Simulation summary

Crystal & Symmetry & Case & Theory & Result \\
\hline
Pb$_2$RuCaO$_6$ & R$\bar{3}$ & +1.5% uniaxial strain along [1-100] & DFT-r2SCAN & computed VBM–CBM gap 0.0 eV \\
CoZr$_4$ & Ibam & - & DFT-PBEsol & mean density of states in a window of roughly ±0.2 eV centred on E$_F$ 1.408 states/eV per atom \\